When AgAuCu2Co2Sn2 (Pmmm, #47) (periodic 2/2 multilayer) is calculated with HISS (remark: doubtful: the cell isn't fully relaxed), the density of states within about 0.4 eV of the Fermi level is 0.221 states/eV per atom, the spin polarisation near the Fermi level is -9.11 % and the largest spin moment on one atom is 2.049 μB. When Ta2GaC (R3m) is calculated with GGA-PBEsol, the volume is 14.0 Å³ per atom. We ran PET-OMAD-S (machine-learned potential) on Ti2Ta2C3 (C2/m) and found that its shear modulus (Hill average) is 135.4 GPa, its Young's modulus (Hill average) is 337.5 GPa, its highest zone-centre vibration of the computed cell is 707.9 cm⁻¹, its Poisson's ratio (Hill average) is 0.246, its longitudinal speed of sound in a polycrystal is 6.345 km/s and its transverse speed of sound in a polycrystal is 3.683 km/s. We ran HSE on Cu2Zn2Ge (P-3m1, #164) and found that its formation energy is 0.01 eV per atom. We ran r²SCAN on Hf3Ti3Au2 (Pmmm) (1 + 1 superlattice) and found that its volume is 18.9 Å³ per atom. When K2ScInO4 (P-3m1, #164) (periodic 1/1 multilayer) is calculated with mBJ, the mean electron effective mass is 0.65 electron masses. We ran HSE on Zr3Ru2Ir (P4/mmm, #123) and found that its formation energy is -0.90 eV per atom. We ran mBJ on CaSn2Se3 (P-3m1, #164) and found that its hole mass (harmonic mean over directions) is 0.193 m_e. When Ti4Zn2ON (Amm2, #38) (periodic 1/1 multilayer) is calculated with SevenNet-0 (machine-learned potential), the bulk modulus is 150 GPa. We ran HSE on Co2FeGa (Fm-3m, #225) and found that its net magnetic moment is 1.37 μB per atom. Experimentally, Co2FeGa (Fm-3m) has a saturation moment per atom of 1.29 μB. When lautite (CuAsS) (Pnma, #62) is calculated with r²SCAN, the density of states within about 0.4 eV of the Fermi level is 0.070 states/eV per atom. We ran TPSS on NbPd2 (Immm, #71) and found that its density of states within about 0.4 eV of the Fermi level is 0.634 states/eV per atom. We ran PBE0 on Cu2CdGeSe2S2 (Fmm2, #42) (periodic 1/1 multilayer) and found that its calculated band gap is 1.93 eV. When AgGa3AsPSe2 (Pm) (2 + 2 superlattice) is calculated with PET-MAD-S 1.6 (machine-learned potential), the bulk modulus is 61 GPa. When HfZrNi2Si2Ge2 (Pm, #6) (periodic 2/2 multilayer) is calculated with GGA-PBEsol, the formation energy is -0.68 eV per atom. When PNBrCl (Cm) (2 + 2 superlattice) is calculated with rev-vdW-DF2, the mean electron effective mass is 2.27 electron masses.